{"formula": "Ru(10-10) bearing 1.1 terrace Cl per nm²", "case": "etch step *RuCl3 + *Cl → RuCl4(g) (the Ru is an adatom, and takes Cl from the terrace), 0.92 nm² surface cell", "xc": "r²SCAN+rVV10", "remark": "r2SCAN+rVV10's magnetism here may be an artefact", "Ru-Cl distance at the transition state (a bond that the reaction forms) [Å]": 3.23, "Ru-Cl distance at the transition state (a bond that the reaction breaks) [Å]": 3.65, "lower bound on the transition state's imaginary frequency [cm-1]": 59}